Computed values

| compound | symmetry | functional | volume [Å³/atom] |
|---|---|---|---|
| rhombohedral GaCo4Be2Ge | R-3m | PET-OMat-S (machine-learned potential) | 10.4 |